Formula, Symmetry, Method, Average volume per atom [Å^3/atom]
LaPdGeP, P4/nmm, DFT (PBEsol), 20.7
Mn2PdPtTe8, C2/m, DFT (PBEsol), 24.0
CuAu3Ag2In4Sn2, Fmm2, PET-OMAD-S (machine-learned potential), 21.8
HfTi2C, Cmmm, r2SCAN meta-GGA, 15.6